Simulation summary

When NaN3 (space group I4/mcm) is calculated with r2SCAN, harmonic, the lowest optical phonon frequency ω_opt(Γ) in r2SCAN (< 0 if imaginary) is 126 cm⁻¹, the r2SCAN wavenumber of the highest optical mode at Γ excluding the non-analytical term is 2128 cm⁻¹, the lowest r2SCAN vibrational frequency among modes that double the unit cell (negative for an imaginary mode) is 85 cm⁻¹, the frequency of the most unstable phonon mode from r2SCAN (negative, or 0 if all modes are stable) is 0 cm⁻¹, the maximum phonon frequency (r2SCAN) is 2196 cm⁻¹ and the avg. phonon freq. (DFT, r2SCAN) is 516 cm⁻¹.
When CaTaN₂ (space group R-3m) is calculated with anisotropic Eliashberg theory in r2SCAN, the r2SCAN superconducting critical temperature from the anisotropic Eliashberg equations is 16.2 K.
When W₃N (space group R-3c) is calculated with DFT-r2SCAN, the bulk modulus B is 349 GPa.
We ran r2SCAN+rVV10 on Cs₂RbAg₂GaS₄ (space group P2₁/c) and found that its atomic volume is 31 Å3/atom.
We ran DFT-PBEsol on CaCu₅ (space group P6/mmm) and found that its electrical resistivity at 300 K is 5 μΩ-cm.
We ran ensemble Monte Carlo (on r2SCAN's valleys corrected by HSE06) on Cd₂InAsS₂ (space group Cmc2₁) (bands: hse06, direction: fastest, kelvin: 300, field: 100, length: 50) and found that its maximum of the electron velocity–field curve is 2.27 10⁷ cm/s, its applied field needed to bring electrons to 90% of their highest drift velocity is 21 kV/cm, its threshold field Eth for peak electron velocity is 27 kV/cm, its percentage fall in electron velocity from its maximum on doubling the field is 32 %, its electron drift velocity under an applied field of 100 kV/cm is 1.04 10⁷ cm/s and its average energy per electron in an electric field of 100 kV/cm is 1.230 eV.
We ran r2SCAN's bands fitted to HSE06's (with spin-orbit coupling) on CuAuWTe₄ (space group I222) (temperature: 600, bands: hse06, carriers: holes, doping: 19) and found that its bandgap of the input band structure (HSE06 with SOC) is 0.94 eV.
When Zn₁₃Sb₁₀ (space group C2) (temperature: 600, bands: hse06, doping: 19) is calculated with Boltzmann transport at a constant relaxation time (r2SCAN's bands fitted to HSE06's, with spin-orbit coupling), the S (ne = 10¹⁹ cm⁻³, T = 600 K, constant τ) is -374 uV/K, the electron conductivity effective mass at 600 K and a carrier concentration of 10¹⁹ cm⁻³ is 0.31 m0, the electron Fermi-surface complexity factor (carrier density 10¹⁹ cm⁻³, T = 600 K) is 5.1, the peak thermoelectric power factor (PF) for electrons at 600 K with a constant relaxation time of 10 fs is 37.7 μW/(cm K²), the peak thermoelectric power factor (PF) for electrons along the most favorable axis at 600 K with a constant relaxation time of 10 fs is 63.8 μW/(cm K²) and the peak σS² along the most favorable axis relative to σS² along the least favorable axis at equal n-type doping (600 K) is 3.4.
We ran the bands' velocities (r2SCAN, with PBEsol's spin-orbit correction) on Hf₂Nb₂C₃ (space group C2/m) and found that its bare plasma frequency from the r2SCAN functional, after any correction for spin-orbit effects is 3.71 eV.
When zinc-blende GeC (space group F-43m) (temperature: 300) is calculated with Boltzmann equation in r2SCAN, the average lattice thermal conductivity at room temperature (r2SCAN) is 287.1 W/(m K), the lattice contribution to the thermal conductivity along the least conducting axis at room temperature, calculated by solving the BTE with the r²SCAN functional is 287.06 W/(m K), the ratio of largest to smallest principal lattice thermal conductivity at room temperature from the phonon Boltzmann equation at the r²SCAN level is 1.00, the mean fractional phonon linewidth at room temperature from r²SCAN Boltzmann transport calculations is 0.10 % and the relative coherence contribution to the lattice thermal conductivity at room temperature (BTE, r2SCAN) is 1.00 %.
We ran DFT-HSE06 on YAgTe₂ (space group P-42₁m) and found that its theoretical energy gap is 1.4 eV.
We ran DFT-r2SCAN on FeAu₇ (space group Fm-3m) and found that its maximum on-site magnetic moment is 3.25 μB, its net magnetization is 0.00 T, its absolute DOS spin polarization at EF is 0.00 % and its magnetic energy difference ΔE = E_other − EFM (lowest-energy other order) is -19 meV per magnetic atom.
When CrUTiO₆ (space group P312) is calculated with DFT-HSE06, the theoretical direct band gap is 3.48 eV.
We ran DFT-HSE06 on MgTiO2F2 (space group Cmmm) and found that its theoretical direct band gap is 4.46 eV.
We ran r2SCAN+U on CuMnPt₂O₆ (space group Cmmm) and found that its bulk modulus B is 209 GPa.
We ran DFT-r2SCAN on Sc₆Si₁₀O₂₉ (space group P-1) and found that its bulk modulus B is 134 GPa.